Calculated properties

When Nb6FeP2 (P-62m, No. 189) is calculated with r²SCAN, the net magnetization is 0.0 Bohr magnetons per atom.